Calculated properties

hcp Ru(0001) interlayer of 2 atomic planes between fcc Cu(111) leads, listed from the bottom up, coherent, strained by up to 6.5%, close-packed rows parallel, the two leads aligned by LAK + Landauer transport (remark: the same calculation in r2SCAN missed its lab check on sharp joins of pure metals; an idealized interface; a layer is distorted or partly rebuilt) → specific resistance 0.856 fΩ m², electron reflection coefficient R (mean) 48.8 %, Landauer–Büttiker conductance per unit area 0.5709 ×10¹⁵ S/m²